compound & symmetry & theory & volume [A^3/atom] \\
\hline
CeHO & P4/nmm & r2SCAN meta-GGA & 14.7 \\
ordered Ta₀.₅Nb₂.₅Ru₂ & C2/m & r2SCAN meta-GGA & 16.1 \\
RbCaNbS₄ & P2₁/m & r2SCAN+rVV10 & 28.0 \\
ScMn₆GaGe₅ & P-6m2 & r2SCAN meta-GGA & 14.3 \\